Computed values

Q: What does DFT-PBEsol give for MoAl2 (Fm-3m, cubic) (remark: doubtful)?
A: The magnetic moment per atom is 0.2 μB per atom.